According to r2SCAN+U, Ti3SiO6 (P2_12_12_1, No. 19) has a maximum atomic magnetic moment μ_max of 0.98 Bohr magnetons and a magnetization of 0.00 T.